DFT results

Task: estimate the r²SCAN+rVV10 result for Sc7Ag2Te2 (space group Imm2, no. 44).
Answer: crystal density 5.14 g/cm³, decomposition energy ΔE_d (compound minus competing phases) 37 meV atom⁻¹, cohesive energy per atom 4.29 eV per atom and density of states at the Fermi level 0.76 per eV per atom